ScGe in Cmcm, +1.6% biaxial strain in the (001) plane by GGA-PBEsol -> DOS within ~0.2 eV of E<sub>F</sub> 0.497 states/eV per atom, Fermi velocity averaged over the Fermi surface 4.494 10⁵ m/s, energy difference ΔE with respect to the unstrained lattice 5.959 meV per atom, mean biaxial stress (tension positive) 3.039 GPa
W<sub>7</sub>Ir in C2/m by GGA-PBEsol -> DOS within ~0.2 eV of E<sub>F</sub> 0.712 states/eV per atom, G<sub>Hill</sub> 141.6 GPa, Young's modulus E in the Hill approximation 371.1 GPa, ν (Hill average) 0.310, polycrystalline longitudinal sound velocity 5.100 km s⁻¹, shear sound speed (polycrystalline) 2.676 km s⁻¹
Ce3YO in Pm-3m, at 0.5 GPa by AM05 -> DOS within ~0.2 eV of E<sub>F</sub> 2.406 states/eV per atom
WAu<sub>6</sub>Sn in P4/mmm by HSE -> DOS within ~0.2 eV of E<sub>F</sub> 0.354 states/eV per atom
WTaRuNi in Pmmm by HSE -> DOS within ~0.2 eV of E<sub>F</sub> 0.565 states/eV per atom, Fermi velocity averaged over the Fermi surface 5.903 10⁵ m/s
La<sub>4</sub>P<sub>3</sub>Se in I4/mmm by vdW-DF -> DOS within ~0.2 eV of E<sub>F</sub> 0.274 states/eV per atom
NbRh in P21/m by HSE -> DOS within ~0.2 eV of E<sub>F</sub> 0.545 states/eV per atom, Fermi velocity averaged over the Fermi surface 5.847 10⁵ m/s
Ba<sub>3</sub>MoSe<sub>6</sub> in C2/m by MGGAC -> DOS within ~0.2 eV of E<sub>F</sub> 0.294 states/eV per atom
Ti<sub>4</sub>Ga<sub>3</sub>Hg in I4/mmm by GGA-PBEsol -> DOS within ~0.2 eV of E<sub>F</sub> 0.761 states/eV per atom, G<sub>Hill</sub> 68.06 GPa, Young's modulus E in the Hill approximation 173.7 GPa, C<sub>11</sub> 201.7 GPa, C<sub>12</sub> 78.83 GPa, C<sub>13</sub> 103.6 GPa
InAgZn in P-6m2 by GGA-PBEsol -> DOS within ~0.2 eV of E<sub>F</sub> 0.279 states/eV per atom, Fermi velocity averaged over the Fermi surface 11.65 10⁵ m/s, C<sub>11</sub> 115.3 GPa, C<sub>12</sub> 77.87 GPa, C<sub>13</sub> 47.51 GPa, C<sub>33</sub> 77.08 GPa
PtCo<sub>3</sub> in Pm-3m by LDA -> DOS within ~0.2 eV of E<sub>F</sub> 1.272 states/eV per atom, Fermi velocity averaged over the Fermi surface 3.269 10⁵ m/s, spin polarisation near the Fermi level -50.06 %, G<sub>Hill</sub> 127.0 GPa, Young's modulus E in the Hill approximation 327.7 GPa, C<sub>11</sub> 357.9 GPa
ZrPtGa5 in P4/mmm by LDA -> DOS within ~0.2 eV of E<sub>F</sub> 0.377 states/eV per atom
ZrHf<sub>2</sub>Se<sub>4</sub>Te<sub>2</sub> in P3m1, on the lattice of ZrPt2Se4Te2 by optB88-vdW -> DOS within ~0.2 eV of E<sub>F</sub> 0.190 states/eV per atom
FeNi2Te4 in C2/m, +3% biaxial strain in the (001) plane, other dimensions held by GGA-PBEsol -> DOS within ~0.2 eV of E<sub>F</sub> 0.863 states/eV per atom, spin polarisation near the Fermi level -29.99 %, largest local spin magnetic moment μ<sub>spin</sub> 1.386 Bohr magnetons, energy difference ΔE with respect to the unstrained lattice 19.29 meV per atom, mean biaxial stress (tension positive) 4.749 GPa
MgLa2Al7 in P-4m2 by LDA -> DOS within ~0.2 eV of E<sub>F</sub> 0.535 states/eV per atom
SmIr<sub>2</sub>Sn<sub>2</sub> in I4/mmm by LDA+U -> DOS within ~0.2 eV of E<sub>F</sub> 0.408 states/eV per atom, spin polarisation near the Fermi level 14.83 %, largest local spin magnetic moment μ<sub>spin</sub> 5.725 Bohr magnetons